{"compound": "bare TiSi₂(001) in the C54 phase", "system": "reaction Ru(EtCp)(dmpd) → Ru(EtCp)* + dmpd* (Ru(EtCp)(dmpd) = (2,4-dimethylpentadienyl)(ethylcyclopentadienyl)ruthenium), 1.57 nm² of surface per supercell", "method": "rev-vdW-DF2//r2SCAN+rVV10", "remark": "r2SCAN+rVV10 missed its lab check on barriers; a higher saddle may lie on the way; the saddle may be that of another motion; the slab has a lower form", "apparent activation energy relative to the separated reactants [eV]": -1.98}
{"compound": "clean Ru(10-10)", "system": "reaction [C6H5N]H* + Ru(EtCp)2 → [C6H5N]Ru(EtCp)* + EtCpH (Ru(EtCp)2 = bis(ethylcyclopentadienyl)ruthenium) at a full inhibitor layer of aniline (bound by aniline → C6H6N* + ½ H2; 3.3 per nm²), 0.92 nm² of surface per supercell", "method": "optB88-vdW//r2SCAN+rVV10", "remark": "not checked against measurements; a spectator ligand has slipped on or left its metal; an unconfirmed saddle; its electronic state is in doubt; r2SCAN+rVV10's magnetism here may be an artefact", "apparent activation energy relative to the separated reactants [eV]": 2.05}
{"compound": "a-Al₂O₃ with an OH site density of 7.2 sites/nm²", "system": "reaction [C6H6N]* + InMe3 → Me* + [C6H6N]InMe2 (InMe3 = trimethylindium) at a full inhibitor layer of aniline (bound by aniline + OH* → C6H6N* + H2O; 4.5 per nm²), 1.11 nm² of surface per supercell", "method": "ωB97M-V//r2SCAN+rVV10", "remark": "not checked against measurements; one patch of a glass that a learned potential made; the slab has a lower form", "apparent activation energy relative to the separated reactants [eV]": 1.31, "ETS − EIS, with the adsorbed state as initial state (IS) [eV]": 1.86, "reaction energy to the adsorbed products, relative to the separated reactants [eV]": 1.15, "E(separated products) − E(separated reactants) [eV]": 2.22}
{"compound": "a-HfO₂ with an OH site density of 6.7 sites/nm²", "system": "reaction Hf(NMe2)4 → HfC8H24N4(H)* (in which the surface's O-H bond parts, with what it took from the surface in brackets; Hf(NMe2)4 = tetrakis(dimethylamido)hafnium) at a full inhibitor layer of octylphosphonic acid (bound by OctPO3H2 + OH* → PC8H17O3* + H* + H2O; 5.0 per nm²), less one molecule per cell,, 1.19 nm² of surface per supercell", "method": "ωB97M-V//r2SCAN+rVV10", "remark": "not checked against measurements; from a constrained structure, not a true saddle; one patch of a glass that a learned potential made; the reference layer relaxed to a lower form", "apparent activation energy relative to the separated reactants [eV]": 2.54, "ETS − EIS, with the adsorbed state as initial state (IS) [eV]": 3.37}
{"compound": "bare TiN(100) surface", "system": "reaction Ru(EtCp)2 → C14H17Ru* + H* (by C-H scission, on the surface's metal atoms; Ru(EtCp)2 = bis(ethylcyclopentadienyl)ruthenium) at a full inhibitor layer of butanoic acid (bound by nPrCOOH → C4H7O2* + ½ H2; 5.6 per nm²), 1.78 nm² of surface per supercell", "method": "rev-vdW-DF2//r2SCAN+rVV10", "remark": "not checked against measurements; from a constrained structure, not a true saddle", "apparent activation energy relative to the separated reactants [eV]": 4.39, "ETS − EIS, with the adsorbed state as initial state (IS) [eV]": 4.91, "ETS(inhibited) − ETS(uninhibited), each at its best site [eV]": 3.91}
{"compound": "clean W(110)", "system": "reaction Hf(OiPr)4 → C12H27HfO4* + H* (by C-H scission; Hf(OiPr)4 = tetraisopropoxohafnium) at a full inhibitor layer of butanethiol (bound by BuSH → C4H9S* + ½ H2; 6.1 per nm²), less one molecule per cell,, 1.48 nm² of surface per supercell", "method": "rev-vdW-DF2//r2SCAN+rVV10", "remark": "not checked against measurements; the reference layer relaxed to a lower form", "apparent activation energy relative to the separated reactants [eV]": 1.01, "ETS − EIS, with the adsorbed state as initial state (IS) [eV]": 1.66, "ETS(inhibited) − ETS(uninhibited), each at its best site [eV]": 3.78, "reaction energy to the adsorbed products, relative to the separated reactants [eV]": 0.58}
{"compound": "hydroxylated (0001) face of hexagonal wurtzite ZnO with OH in bridging positions at 5.6 groups per nm²", "system": "reaction Ru(EtCp)2 → Ru(EtCp)* + EtCp* (Ru(EtCp)2 = bis(ethylcyclopentadienyl)ruthenium) at a full inhibitor layer of (dimethylamino)trimethylsilane (bound by SiMe3(NMe2) + H* → SiC3H9* + C2H7N; 2.8 per nm²), 1.44 nm² of surface per supercell", "method": "optB88-vdW//r2SCAN+rVV10", "remark": "not checked against measurements; from a constrained structure, not a true saddle; other bonds change too; the polar slab has an unscreened field", "apparent activation energy relative to the separated reactants [eV]": 5.21, "ETS − EIS, with the adsorbed state as initial state (IS) [eV]": 5.87, "ETS(inhibited) − ETS(uninhibited), each at its best site [eV]": 4.87}
{"compound": "hydroxylated m-ZrO₂(-111) surface (4.5 bridging OH/nm²)", "system": "reaction O-H* + HfCl4 → O-HfCl3* + HCl at a full inhibitor layer of acetic acid (bound by AcOH + OH* → C2H3O2* + H2O; 4.5 per nm²), less one molecule per cell,, 1.33 nm² of surface per supercell", "method": "optB88-vdW//r2SCAN+rVV10", "remark": "not checked against measurements", "apparent activation energy relative to the separated reactants [eV]": -1.50, "ETS − EIS, with the adsorbed state as initial state (IS) [eV]": 0.66, "ETS(inhibited) − ETS(uninhibited), each at its best site [eV]": 0.61, "reaction energy to the adsorbed products, relative to the separated reactants [eV]": -1.63, "E(separated products) − E(separated reactants) [eV]": -0.97}